DFT results

1. FeNi7 (Fm-3m): PBEsol current-weighted MFP at 300 K 66 nm, net majority-spin polarisation of the electric current 87 %
2. Cr2S4Ti (C2/m): PBEsol current-weighted MFP at 300 K 3.7 nm, net majority-spin polarisation of the electric current 2 %
3. AsCo4Mn3 (I4/mmm): PBEsol current-weighted MFP at 300 K 11 nm, net majority-spin polarisation of the electric current 100 %
4. FeRu3Y2 (R-3m): PBEsol current-weighted MFP at 300 K 4.6 nm, net majority-spin polarisation of the electric current 34 %
5. Co2InSm (Pmma): PBEsol current-weighted MFP at 300 K 1.4 nm, unsigned degree of spin polarization of the electric current 0.0 %
6. CoGaGe (P4/nmm): PBEsol current-weighted MFP at 300 K 8.9 nm, unsigned degree of spin polarization of the electric current 0.0 %
7. FePt5 (Cmmm): PBEsol current-weighted MFP at 300 K 9.7 nm, net majority-spin polarisation of the electric current 34 %
8. L12 CrPt3: PBEsol current-weighted MFP at 300 K 4.0 nm, unsigned degree of spin polarization of the electric current 0.0 %